Computed values

Calculations on Ti4Mo(001) in #11 (thickness t = 8.0 Å) with DFT-PBEsol yield a work function of 3.38 eV.
With DFT-PBEsol, we obtain for the (010) surface of Mo2P3As in Cm (4.7 Å film) a calculated band gap of 0.00 eV.
With hybrid DFT (HSE06), we obtain for V(Pd)^{0} in CoPdZn6 in #123 (32-atom supercell, referenced to the pure elements) (remark: doubtful: it includes the strain energy of another functional's geometry) a formation energy of 1.84 eV.
Calculations on Ga3AlAs2Sb2 in #1 with TM yield a calculated gap between filled and empty levels of 0.000 eV.